Calculated properties

| Compound | Space group | Case | Method | Remark | Result |
|---|---|---|---|---|---|
| isolated neutral O–Ga atom pair | - | lowest electronic state found, relative to the separate atoms | scalar-relativistic Hartree-Fock | not checked against measurements | potential energy of interaction with the atoms 0.4 Å apart 956.9 eV; potential energy of interaction with the atoms 0.45 Å apart 672.7 eV; potential energy of interaction with the atoms 0.5 Å apart 484.7 eV; potential energy of interaction with the atoms 0.6 Å apart 268.7 eV; potential energy of interaction with the atoms 0.7 Å apart 159.1 eV; potential energy of interaction with the atoms 0.8 Å apart 97.83 eV |
| clean tungsten (110) surface | - | MoCl5 adsorbed on a full inhibitor layer of methanethiol (bound by MeSH → CH3S* + ½ H2; 8.1 per nm²), less one molecule per cell,, 1.48 nm² cell | transition-state theory on rev-vdW-DF2//r2SCAN+rVV10 | not checked against measurements; each molecule is taken to wait as the bound ion; the adsorbed precursor is ionized, so this holds only at about one per cell; the reference layer relaxed to a lower form; with estimated vibrations | Arrhenius activation energy E_a,des for desorption of the intact molecule, T = 400 °C 1.90 eV; log10 of the molecular desorption rate constant in s⁻¹ at 250 °C -1.5; log10 of the molecular desorption rate constant in s⁻¹ at 400 °C 2.6; log10 of the molecular desorption rate constant in s⁻¹ at 550 °C 5.2 |
| monoclinic AlCu | C2/m, #12 | off-center substitutional F at the Al site, the 4i Al site whose nearest neighbor is Cu at 2.43 Å, cell with β = 125° | r²SCAN | not checked against measurements | defect formation energy relative to the lowest-energy F site at the Cu-rich limit where a native defect becomes spontaneous 0.72 eV; defect formation energy relative to the lowest-energy F site at the Al-rich limit where a native defect becomes spontaneous 1.63 eV; relative formation energy of F (most stable site = 0) at chemical potentials midway between the two limits 1.18 eV |
| Ag in place of one Mo atom in the top plane of the Mo(110) surface | - | - | RPBE on rescaled rev-vdW-DF2 geometries | the same calculation in rev-vdW-DF2 missed its lab check on pure metals | substitution energy of Ag for Mo relative to bulk Ag and bulk Mo 0.22 eV; segregation energy E_seg with respect to the same type of site at a depth of 4.4 Å (negative if this site is favoured) -1.72 eV |
| gaseous Mo(N(CH3)2)Cl3 | - | - | PW6B95-D3(BJ)//ωB97X-D3(BJ) | the singlet is spin-contaminated, so the true gap may be twice this | E(singlet) − E(triplet) 25.0 kJ mol⁻¹ |
| a-Ta2O5 (4.7 OH/nm²) | - | reaction [C6H5N]H* + Hf(NMe2)4 → [C6H5N]Hf(NMe2)3* + HNMe2 (Hf(NMe2)4 = tetrakis(dimethylamido)hafnium) at a full inhibitor layer of aniline (bound by aniline + OH* → C6H6N* + H2O; 3.9 per nm²), less one molecule per cell,, 1.27 nm² cell, gas at 10 Pa | transition-state theory on HSE06-D3(BJ)//r2SCAN+rVV10 | not checked against measurements; from a constrained structure, not a true saddle; one patch of a glass that a learned potential made; the slab has a lower form; the true top may be higher; with estimated vibrations | log k (base 10, k in s⁻¹) for the surface reaction from the adsorbed state at 250 °C 1.1 |
| elementary step SiClF* → SiF* + Cl* over the silicon-terminated (021) facet of C49-phase TiSi2 (axis convention a < c < b) | - | - | r2SCAN+rVV10//rev-vdW-DF2 | not checked against measurements | ΔE_r (each adsorbed species calculated separately) -0.59 eV |
| parallel bilayer of SnSe2 with its upper layer shifted 5/12 of the cell's long diagonal from AbC CaB stacking | - | sites lettered from the bottom, anions in capitals, AbC AbC is at 1/3 | r2SCAN+rVV10 | not checked against measurements | relative stacking energy (AbC AbC taken as zero) 12.17 meV per unit cell; interlayer spacing d (between the facing atomic planes) 3.189 Å |
| amorphous Al2O3 with 7.2 OH per nm² | - | surface O atom (bonded to 3 Al; accepting an H bond from O; 2.9 Å below the adsorbate-free surface's top heavy atom) beside intact adsorbed GaMe3, coverage 0.90 per nm² | PBEsol ΔSCF on r2SCAN+rVV10 geometries | its lab check passed, but had no case like this; one small patch, and a learned potential made the glass; the surface is metastable, as it has a lower form; a bond of the surface opens | O 1s binding energy (referenced to the vacuum level of the adsorbate-free surface, calibrated to one measured line) 536.00 eV; O 1s relative binding energy (substrate line set to zero) -0.04 eV |
| initially clean Si(100)-p(2×2) with buckled dimers after adsorption of 6.8 Br atoms per nm² | - | removal of one surface atom as SiBr2(g), 1.18 nm² cell | rev-vdW-DF2//r2SCAN+rVV10 | not checked against measurements; an upper bound | minimum removal energy over the sites sampled, any ligands coming from the surface 4.81 eV |
| wurtzite gallium nitride | P63mc, #186 | complex of As replacing N and a vacant N site, in its lowest form at each charge | HSE | its two charges lie on unlike sites or axes; not checked against measurements | transition level ε(1+/0) measured from the VBM 2.72 eV; pressure dependence of the (+1/0) level above E_V, d(E_T − E_V)/dP -9 meV/GPa; rate of change with pressure of E_C − E_T for the (+1/0) level 47 meV/GPa |
| Mn substituting for Al at the Σ3 (111)[1-10] symmetric tilt grain boundary in CsCl-type NiAl | - | 7.04 solute atoms per nm² | LDA + Landauer transport | the same calculation in r2SCAN missed its lab check on pure metals' clean boundaries; what a magnetic solute adds depends strongly on the functional; may not be converged | spin-up resistance-area product 1.40 fΩ m²; AR_↓ 6.14 fΩ m² |
| 0.25 ML O(hcp)/Ru(0001)-(2×2) | - | surface Ru atom (bonded to O and 9 Ru, and to S of the adsorbate; 1.1 Å below the adsorbate-free surface's top heavy atom; one of 3 alike) beside reacted COS (split into CO (on Ru) and S (on Ru)), coverage 0.99 per nm² | r2SCAN+rVV10 | other products may be lower | bonded Ru–O distance 2.04 Å; smallest bonded Ru–Ru distance 2.59 Å; largest bonded Ru–Ru distance 2.84 Å; d(Ru–S_ads) 2.31 Å |
| MoOCl3 adsorbed on Si-terminated tetragonal MoSi2(112) | - | - | rev-vdW-DF2 | some starts fell apart, so it may be short-lived | Mo–O bond length in the adsorbate 2.09 Å |
| As in place of one Si atom 3.2 Å below the Si-terminated Mo3Si(110) surface | - | - | BEEF-vdW on rescaled rev-vdW-DF2 geometries | the same calculation in rev-vdW-DF2 missed its lab check on pure metals | substitutional incorporation energy (As source: gaseous AsH3 minus 3/2 H2, Si sink: crystalline Si) 0.45 eV |
| dissociative ionization of gas-phase RhOBr2 by electron impact to give RhOBr⁺ + Br + 2e⁻ | - | - | r2SCAN-D4//ωB97X-D3(BJ) | not checked against measurements; a ground state's spin is unsure | 0 K thermochemical threshold energy 12.23 eV |
| bare cubic TaN(100), distorted | - | surface Ta atom (bonded to 3 N, and to N and F of the adsorbate; 0.3 Å above the adsorbate-free surface's top heavy atom) beside reacted NF3 (split into N (on Ta) and 3 × F (on Ta)), coverage 0.65 per nm² | r2SCAN ΔSCF on r2SCAN+rVV10 geometries | its lab check passed, but had no case like this; the thin slab distorts; the surface is metastable, as it has a lower form; the slab is probably too thin, so it may be 0.4 eV off; its calibration, in a metal, may not carry over; other products may be lower | Ta 4f7/2 XPS peak position on a Fermi-referenced binding-energy scale calibrated with one measured line 25.01 eV |
| gaseous CuS⁺ | - | triplet, cation of: copper monosulfide | ωB97X-D3(BJ) | - | Cu–S distance 2.144 Å |
| amorphous In-Ga-Zn oxide (In:Ga:Zn = 3:2:1) | - | O vacancy (charge +1; the missing O was bonded to 1 In, 1 Ga and 2 Zn; nearest metals Ga at 1.9 Å, Zn at 2.2 Å, Zn at 2.2 Å, In at 2.4 Å and In at 3.5 Å) | r²SCAN | not checked against measurements; a learned potential made the glass; it may ionize in a larger cell; this form is never the stable one in HSE06 | rms width of the whole ESR spectrum from In, Ga and H hyperfine coupling 52.2 mT; second-moment width √M_2 of the full In, Ga and H ESR hyperfine envelope omitting the nucleus with the largest share of M_2 21.2 mT; spin participation ratio (as a fraction of a cell of about 170 atoms) 0.046 |
| alpha-quartz SiO2 | P3221 | F on O's site next to F on O's site, charge -1, spin 1/2, about C1 symmetry, nucleus: Si with 4 O at 1.58 to 1.63 Å, 3.14 Å from the atom with the most spin | r2SCAN on HSE06 geometries | this charge is never the stable one; the isotropic part lacks core polarization | ²⁹Si isotropic hyperfine coupling constant -29.9 MHz; anisotropic part b of the silicon-29 hyperfine interaction (where A∥ = a + 2b) -1.80 MHz |
| a free-standing (010) film of 6 cation layers cut from polar orthorhombic (Pca21) Hf0.5Zr0.5O2 | - | polar axis c, Hf and Zr in alternate planes, with 1 HF taken up on each face per 27 Å² cell | r2SCAN+rVV10 | not checked against measurements | surface energy (mean of both faces, relative to the crystal and free HF at 0 K) 0.70 J/m²; E_rel w.r.t. monoclinic P21/c bulk and HF(g) at 0 K 230.9 meV per cation; E(parent bulk) − E(monoclinic P21/c bulk) 38.7 meV per cation; [E(slab + n HF) − E(bare slab) − n E(HF)]/n -2.496 eV |
| gas-phase dissociative ionization e⁻ + CuCp(PH3) → CuCp + PH3⁺ + 2 e⁻ | - | - | ωB97M-V//ωB97X-D3(BJ) | not checked against measurements | 0 K thermochemical threshold energy 11.50 eV |
| trigonal Al3Pd2 | P-3m1, #164 | interstitial Pd | RPBE + transition-state theory with r2SCAN vibrations | the same calculation in r2SCAN missed its lab check on diffusion in compounds; a lower path may exist | base-10 logarithm of the c-axis defect diffusivity in cm²/s at 300 °C -35.1 |
| tetragonal titanium trialuminide (Al3Ti) | I4/mmm, #139 | 0.2 at.% excess Ti, D022 structure | RPBE + transition-state theory with r2SCAN vibrations | the same calculation in r2SCAN missed its lab check on diffusion in compounds; a lower path may exist | Arrhenius activation energy of the c-axis mass-transport diffusion coefficient of Ti (not the tracer coefficient) at 300 °C 3.23 eV; log10 of the mass-transport (non-tracer) diffusion coefficient of Ti along the c axis in cm²/s at 100 °C -45.9; log10 of the mass-transport (non-tracer) diffusion coefficient of Ti along the c axis in cm²/s at 300 °C -30.7; log10 of the mass-transport (non-tracer) diffusion coefficient of Ti along the c axis in cm²/s at 400 °C -26.5 |
| F⁻ coordination to aqueous [ScF4(H2O)2]⁻ that releases H2O and forms [ScF5(H2O)]²⁻ | - | - | r2SCAN-D4/SMD//B3LYP-D4 with no outer waters | the same calculation in ωB97M-V/SMD missed its lab check; the method's mean absolute error on like measurements is 8.8 log units | log₁₀ K_bind (25 °C) 11.1 |
| polar orthorhombic (Pca21) ZrO2 with Gd on 6.25% of the cation sites and compensating vacancies on 1.56% of the O sites | - | (001) film at 0% biaxial strain, one quasi-random Zr30Gd2O63 cell, uniform polarization reversal through the tetragonal structure | r2SCAN+rVV10 | 4f levels left out | volume per cation at the transition state 34.43 Å3; calculated band gap (at the transition state) 4.20 eV |
| bare Ag(111) | - | etch step NF3(g) → F (on 3 Ag) + NF2 (near the surface, with no covalent bond to it) (NF3 breaking its N-F bond), 1.15 nm² cell | r2SCAN+rVV10 | not checked against measurements | reactant adsorption energy before reaction (negative means binding) -0.21 eV |
| amorphous In-Zn-O with In:Zn = 1:3 | - | O atom (bonded to 4 Zn; 2.49 Å from the defect) at an O vacancy holding one H (charge +1; as H on metal; the missing O was bonded to 1 In and 3 Zn; nearest metals Zn at 1.9 Å, In at 2.1 Å, Zn at 2.3 Å, Zn at 2.8 Å and Zn at 3.2 Å) | r²SCAN | not checked against measurements; a learned potential made the glass; without the cell's charged background, about 0.2 eV higher per unit of positive charge; with the core hole its sign may differ | O 1s binding energy shift without final-state effects, relative to the O average in the defect-free film 0.33 eV; change in the atom's initial-state O 1s binding energy on introducing the defect 0.48 eV |
| the gas-phase reaction (CH3)2NNH2 → CH3NCH2 + NH3 | - | - | transition-state theory on PBE0-D3(BJ) with Lindemann falloff | the same calculation in ωB97M-V missed its lab check on main-group rates | log10 of the rate constant in s⁻¹ at 300 °C in 100 Pa of N2 -13.2 |
| reaction cyclo[CH2CH2CH2CHCHCH]* → chd* + H* on N/Ti-terminated TiN(100) | - | chd: 1,3-cyclohexadiene | harmonic transition-state theory on rev-vdW-DF2 | this method missed its lab check on barriers | log10 of the forward rate coefficient in s⁻¹ at 200 °C 1.3; log10 of the forward rate coefficient in s⁻¹ at 300 °C 3.5; log10 of the forward rate coefficient in s⁻¹ at 400 °C 5.0; log10 of the reverse rate coefficient in s⁻¹ per surface site at 300 °C, for unit coverages of the reacting species 11.0 |
| low-density a-InGaZnO4 (ρ = 5.24 g/cm³) | - | In atom (bonded to 5 O at 2.05 to 2.30 Å), defect-free, quenched sample 2 | HSE06 on r2SCAN geometries | such values missed their lab check, which had only other elements; a learned potential made the glass | indium-115 quadrupolar coupling C_Q 267 MHz |
| Al5Mo | R-3c | interstitial N | LAK + defect scattering theory | not checked against measurements | orientationally averaged specific residual resistivity (dilute limit) 20.6 μΩ cm per at.% |